Computed values

Task: estimate the HSE06 result for an undercoordinated C site (three Si neighbors, one dangling bond) to which F has been added near the boundary between SiO₂ and 4H-SiC(112̄0) (interface 2, 0.9 Å inside the 4H-SiC) (remark: one site in one model; the site was built around H, so may be tight; a lower structure may be missing; the passivant doesn't stay bonded at the defect; the defect moves or rebonds away from this site; its rebonding leaves an atom further out short of a bond; its depth differs with its charge; not checked against measurements).
Answer: binding energy (positive if bound) relative to interstitial F 5.7 Å into the 4H-SiC (Fermi level at the CBM of 4H-SiC) 2.31 eV